Calculations on rhombohedral Rb₂KTlCl₄ (R3m) with r2SCAN+rVV10 yield a formation energy of -2.0 eV per atom.

Calculations on Br<sub>3</sub>Ge<sub>2</sub>La<sub>3</sub> (C2/m) with r2SCAN yield a formation energy of -1.6 eV per atom.